According to r²SCAN, a (110)-oriented Ca5S4Se surface in C2/m, #12 (film 7.6 angstroms in thickness) has a surface energy of 1.14 J/m². At the rVV10 level, Pb4Cd2O4BrCl3 in P1, #1 shows a highest zone-centre vibration of the computed cell of 460.2 cm⁻¹ and an energy of mixing from Pb2CdO2Cl2 and Pb2CdO2Br2 in the C2/m structure of 1.932 meV/atom.